Computed values

When Ag3MgSr3 (No. 12) is calculated with r²SCAN, the Fermi-level density of states is 0.52 per eV per atom.
We ran r²SCAN on Co2YSiP (No. 107) and found that its Fermi-level density of states is 0.41 per eV per atom.
When Cu6Al (R-3) is calculated with r²SCAN, the Fermi-level density of states is 0.32 per eV per atom.
When Zn3CdCs2F12 (No. 166) is calculated with r²SCAN, the Fermi-level density of states is 0.23 per eV per atom.
We ran r²SCAN on ZnPd2Ca3 (No. 62) and found that its Fermi-level density of states is 0.46 per eV per atom.
We ran r²SCAN on In2AgBaGe (No. 44) and found that its Fermi-level density of states is 0.26 per eV per atom.
When AuNiYSi2 (No. 119) is calculated with r²SCAN, the Fermi-level density of states is 0.35 per eV per atom.
We ran r²SCAN on Zn2ScY (No. 225) and found that its Fermi-level density of states is 0.85 per eV per atom.
When GaPtPdSc (No. 216) is calculated with r²SCAN, the Fermi-level density of states is 0.45 per eV per atom.
When Nb2B (I4/mcm) is calculated with r²SCAN, the Fermi-level density of states is 0.54 per eV per atom.
We ran r²SCAN on Ni2Zr2Sc3 (No. 12) and found that its Fermi-level density of states is 0.85 per eV per atom.
When ZrHfAs2S2 (No. 44) is calculated with r²SCAN, the Fermi-level density of states is 0.18 per eV per atom.
We ran r²SCAN on Al2Y3La (No. 26) and found that its Fermi-level density of states is 0.84 per eV per atom.
When HfCr4Al (F-43m) is calculated with r²SCAN, the Fermi-level density of states is 1.05 per eV per atom.
We ran r²SCAN on Ba2Co5P4 (C2/m) and found that its Fermi-level density of states is 0.46 per eV per atom.
When Ga2CoTa6 (No. 189) is calculated with r²SCAN, the Fermi-level density of states is 0.52 per eV per atom.
We ran r²SCAN on Rh13Ni3 (No. 38) and found that its Fermi-level density of states is 1.20 per eV per atom.
When Cu5ZnGe (Cmmm) is calculated with r²SCAN, the Fermi-level density of states is 0.27 per eV per atom.
When Sn2In6Zn (No. 12) is calculated with r²SCAN, the Fermi-level density of states is 0.42 per eV per atom.
We ran r²SCAN on AlInTi4 (No. 12) and found that its Fermi-level density of states is 0.44 per eV per atom.
We ran r²SCAN on PtCo2Ti2 (No. 63) and found that its Fermi-level density of states is 0.42 per eV per atom.
When In3ZnPd4 (No. 123) is calculated with r²SCAN, the Fermi-level density of states is 0.33 per eV per atom.
When Y6Pd5Cu (Cmmm) is calculated with r²SCAN, the Fermi-level density of states is 0.60 per eV per atom.
When GaCo4Mn2Ge (No. 166) is calculated with r²SCAN, the Fermi-level density of states is 0.44 per eV per atom.
When AlIr2Mg (No. 123) is calculated with r²SCAN, the Fermi-level density of states is 0.23 per eV per atom.
When PdIr4Ta5 (No. 123) is calculated with r²SCAN, the Fermi-level density of states is 0.69 per eV per atom.
When InAuSr (No. 62) is calculated with r²SCAN, the Fermi-level density of states is 0.40 per eV per atom.
We ran r²SCAN on La2Au4GeBi (No. 164) and found that its Fermi-level density of states is 0.40 per eV per atom.
When Rh2InGa (P4/mmm) is calculated with r²SCAN, the Fermi-level density of states is 0.30 per eV per atom.
We ran r²SCAN on PdAuGa2 (P21/m) and found that its Fermi-level density of states is 0.28 per eV per atom.
We ran r²SCAN on MnWNb2 (No. 123) and found that its Fermi-level density of states is 0.51 per eV per atom.
We ran r²SCAN on Ru2LiB2 (No. 127) and found that its Fermi-level density of states is 0.41 per eV per atom.